Simulation summary

compound & system & functional & remark & result \\
\hline
otherwise hydrogen-covered silicon (001)-(2×1) surface & reaction SiH2CH3* → SiH* + CH4(g) (elimination from an adsorbed fragment; the group's CH3 leaves with one of its own H atoms) at the two atoms of one dimer (Si-SiH2CH3 and Si-H), 2.36 nm² cell & r2SCAN+rVV10 & not checked against measurements & activation barrier 2.74 eV; reverse barrier (from the adsorbed products) 1.05 eV \\
a-SiO$_2$, surface OH number density = 4.1 per nm² & etch step (*O)3Si(OH) + HF(g) + NH3(g) → (*O)3SiF + H2O(g) + NH3(g) (HF replacing OH, with NH3 as the proton's relay), at a site where one Si atom starts bonded to O at 1.59, O at 1.61, O at 1.64, O at 1.65 Å, 1.45 nm² cell & ωB97M-V//r2SCAN+rVV10 & r2SCAN+rVV10 missed its lab check on barriers; one patch of a glass that a learned potential made; one site of one small amorphous model; the saddle covers only part of the step; the surface is metastable, as it has a lower form & activation barrier (from the adsorbed state) 1.02 eV; transition-state energy (relative to the separated reactants) -0.59 eV; reverse barrier (from the adsorbed products) 0.89 eV; overall barrier (largest rise from any state to a later one, desorption included) 1.28 eV \\